DFT results

| Formula | Symmetry | System | Method | Result |
|---|---|---|---|---|
| PtAuGa2 | Pmc21 | (010)-oriented surface, 12.7 Å thick | r²SCAN+SOC | density of states within about 0.2 eV of the Fermi level 0.242 states/eV per atom |
| KRb3Cl8F4 | I4/mmm | - | PET-MAD-S 1.6+D3(BJ) (machine-learned potential) | volume 25.7 Å³ per atom |
| Ca2MgPt4Si3 | P-4m2 | Pb substituting for Si (4-fold site), 1 in 12 | PBEsol | density of states within about 0.4 eV of the Fermi level 0.491 states/eV per atom |
| TiV3Ru8Ni4 | I4/mmm | - | HSE06 | formation energy -0.21 eV per atom |